Computed values

formula; case; functional; remark; adsorption energy (negative if bound) [eV]
1,3-butadiene adsorbed on α-cristobalite SiO2(101) with 4.9 single silanols per nm²; adsorbed as the whole molecule, 0.61 per square nanometre; rev-vdW-DF2//r2SCAN+rVV10; the same calculation in r2SCAN+rVV10 missed its lab check; -0.42